Computed values

[rev-vdW-DF2] Ir in place of one Al atom 2.9 Å below the Al-terminated NiAl(100) surface: height of Ir relative to the top atomic plane of the clean surface = -2.73 Å, shift of Ir from its lattice site = 0.13 Å, shortest Ir–Al distance = 2.53 Å, shortest Ir–Ni distance = 2.65 Å, Bader net atomic charge Q(Ir) = -1.57 e, maximum host-atom displacement = 0.33 Å
[rev-vdW-DF2] one Ir atom filling a monovacancy 3.1 Å beneath the W(100) surface: height of Ir relative to the top atomic plane of the clean surface = -3.04 Å, shift of Ir from its lattice site = 0.04 Å, shortest Ir–W distance = 2.75 Å, Bader net atomic charge Q(Ir) = -1.13 e, maximum host-atom displacement = 0.24 Å
[rev-vdW-DF2] Ir in place of one Co atom 4.0 Å below the ferromagnetic Co(0001) surface: height of Ir relative to the top atomic plane of the clean surface = -3.93 Å, shift of Ir from its lattice site = 0.04 Å, shortest Ir–Co distance = 2.50 Å, Bader net atomic charge Q(Ir) = -0.59 e, net change in the slab magnetic moment = -0.9 μB, maximum host-atom displacement = 0.08 Å